According to r2SCAN meta-GGA, B4As3P [P63mc] has an energy of formation of -0.2 eV/atom. According to WC, Nb3AlC [Cmcm] (remark: doubtful: it includes the strain energy of another functional's geometry) has an energy of formation of -0.5 eV/atom. At the DFT-LDA level, NiAlS2 [I-42d] (remark: doubtful: it includes the strain energy of another functional's geometry) shows an energy of formation of -0.9 eV/atom. According to DFT-LDA, CaYAuGe [F-43m] (remark: doubtful: it includes the strain energy of another functional's geometry) has an energy of formation of -0.8 eV/atom.